crystal  symmetry  case  theory  result
MnAu9Cu2  P4/mmm  under an applied pressure of 5 GPa  r²SCAN  mean density of states in a window of roughly ±0.4 eV centred on E_F 0.316 states/eV per atom; near-E_F spin polarization -18.61 %; max. atomic spin moment m_s 4.281 μ_B
NbW3SSe7  P3m1  -  r²SCAN+D3(BJ)  mean density of states in a window of roughly ±0.4 eV centred on E_F 0.220 states/eV per atom
SrCd2YTe4  Imma  Imma order with 62% unlike pairs  r²SCAN-L  mean density of states in a window of roughly ±0.4 eV centred on E_F 0.445 states/eV per atom
Hf2MnNi3  R-3m  ++−− spin pattern  LDA  mean density of states in a window of roughly ±0.4 eV centred on E_F 1.103 states/eV per atom; max. atomic spin moment m_s 1.467 μ_B
Pd2AuTl  P42/mmc  -  r²SCAN  mean density of states in a window of roughly ±0.4 eV centred on E_F 0.350 states/eV per atom
CaTaNbRu3  I4/mmm  -  SCAN+rVV10  mean density of states in a window of roughly ±0.4 eV centred on E_F 0.533 states/eV per atom
Sn3GeSi8  Cm  uniaxial strain ∥ [001]: -1.5%  LDA  mean density of states in a window of roughly ±0.4 eV centred on E_F 0.087 states/eV per atom; total energy per atom referenced to zero strain 1.730 meV per atom; σ (uniaxial, tension positive) -1.560 GPa
Sb5GaP5As  Pmm2  -  SCAN+rVV10  mean density of states in a window of roughly ±0.4 eV centred on E_F 0.352 states/eV per atom
Zr3TaSe8  P2/m  -  rVV10  mean density of states in a window of roughly ±0.4 eV centred on E_F 0.327 states/eV per atom
Co2C  Pbcn  -  r²SCAN+rVV10  mean density of states in a window of roughly ±0.4 eV centred on E_F 1.058 states/eV per atom
Fe3Ga2Si4  Cmcm  -  GGA-PBEsol  mean density of states in a window of roughly ±0.4 eV centred on E_F 0.355 states/eV per atom; modulus of rigidity (Hill average) 107.6 GPa; Hill Young's modulus E_H 270.7 GPa; Poisson's ratio (Voigt–Reuss–Hill average) 0.258; polycrystalline longitudinal elastic wave velocity v_l 7.220 km/s; transverse elastic wave velocity in the polycrystal 4.122 km/s
TaZr2Ru4Ge2Si2  Immm  -  r²SCAN-L  mean density of states in a window of roughly ±0.4 eV centred on E_F 0.554 states/eV per atom